Computed values

| crystal | space group | functional | remark | bulk over shear modulus | longitudinal sound speed [km/s] | transverse sound speed [km/s] | mean sound speed [km/s] | Debye temperature [K] | minimum lattice thermal conductivity [W/(m K)] |
|---|---|---|---|---|---|---|---|---|---|
| NbInMg2O6 | R3, no. 146 | r2SCAN | - | 2.00 | 7.24 | 3.97 | 4.42 | 588 | 1.7 |
| Sc2MnMgO6 | R-3, no. 148 | r2SCAN+U | - | 1.61 | 7.95 | 4.64 | 5.14 | 698 | 2.0 |
| ZrTeO5 | C2/c, no. 15 | r2SCAN | - | 1.88 | 7.90 | 4.41 | 4.90 | 627 | 1.7 |
| Ta4Nb3Ru | P4/mmm | r2SCAN | metallic, and in good metals electrons carry most of the heat | 3.16 | 4.74 | 2.24 | 2.52 | 289 | 0.76 |
| TiZn2ON2 | Cmc2_1, no. 36 | r2SCAN | - | 2.58 | 6.26 | 3.16 | 3.55 | 460 | 1.3 |
| C8H16Ba2O14 | P-1, no. 2 | r2SCAN+rVV10 | - | 2.62 | 4.45 | 2.24 | 2.51 | 351 | 1.1 |
| MgTa2Ir3 | P4/mmm | r2SCAN | metallic, and in good metals electrons carry most of the heat | 2.24 | 4.40 | 2.33 | 2.60 | 309 | 0.80 |
| C6H4CuN6O2 | P2_1/m, no. 11 | r2SCAN+rVV10 | - | 2.74 | 4.34 | 2.15 | 2.41 | 319 | 0.95 |
| Pt2IrZr | P4/mmm, no. 123 | r2SCAN | metallic, and in good metals electrons carry most of the heat | 2.04 | 4.93 | 2.69 | 3.00 | 354 | 0.91 |
| RhScBa3O6 | R-3c, no. 167 | r2SCAN | - | 2.05 | 5.43 | 2.95 | 3.29 | 394 | 1.0 |
| BiNi4Sb12 | Im-3, no. 204 | r2SCAN | metallic, and in good metals electrons carry most of the heat | 2.27 | 4.01 | 2.11 | 2.36 | 246 | 0.56 |
| Hg2ReO5 | P-1 | r2SCAN+rVV10 | - | 3.13 | 2.46 | 1.16 | 1.31 | 151 | 0.40 |
| cerium bromide | P6_3/m, no. 176 | r2SCAN+U | - | 1.94 | 3.13 | 1.73 | 1.93 | 182 | 0.37 |
| AuMgYb | Pnma, no. 62 | r2SCAN | metallic, and in good metals electrons carry most of the heat | 2.42 | 3.17 | 1.64 | 1.83 | 192 | 0.45 |
| SnAl2Au4 | R-3m, no. 166 | r2SCAN | metallic, and in good metals electrons carry most of the heat | 4.85 | 3.33 | 1.34 | 1.52 | 168 | 0.47 |
| Y3AgIn5 | P-62m | r2SCAN | metallic, and in good metals electrons carry most of the heat | 2.16 | 3.95 | 2.11 | 2.36 | 241 | 0.54 |